First-principles data

TaNbC2 (space group P-6m2), (11-20) surface, 7.6 Å film; PBEsol; DOS within ~0.2 eV of E_F 0.408 states/eV per atom
ordered Cd0.6Hg0.2Zn0.2Te (010) (space group #8), 6.8-Å-thick slab; PBEsol; electron affinity χ 3.79 eV
ReSTe (space group I-4m2), neutral S vacancy, 24-atom cell; PBE (remark: doubtful); total magnetic moment per cell 0.309 μB; max. atomic spin moment m_s 0.250 μB
ordered MoS1.5Se0.5 (space group #156), neutral vacant molybdenum site (VMo) (next to 6 S), 24-atom supercell, referenced to the pure elements; SevenNet-l3i5+D3(BJ) (machine-learned potential); E_form 5.02 eV